DFT results

Task: estimate the the RPA on the bulk modulus (on r2SCAN's orbitals) result for AgIn3P2Se2 in P-4m2, tetragonal.
Answer: B_0 (RPA) 63.4 GPa